formula & symmetry & functional & site moments (Pt) [μB] & site moments (Np) [μB] \\
\hline
CsPtNpS$_3$ & No. 63 & r2SCAN+rVV10 & -0.20 & 2.93 \\